{"formula": "clean (0001) surface of cobalt", "case": "surface Co atom (bonded to H and 9 Co, and to O of the adsorbate; 0.1 Å above the adsorbate-free surface's top heavy atom) beside the adsorbed product of the step OMe* → H2C=O* + H* (earlier: OMe is adsorbed alone), coverage 1.19 per nm²", "xc": "r2SCAN+rVV10", "remark": "the product may have lower forms", "bond length d(Co-H) [Å]": 1.79, "shortest Co-Co bond distance [Å]": 2.44, "d_max(Co–Co) [Å]": 2.57, "Co(surface)-O(adsorbate) bond distance [Å]": 2.05}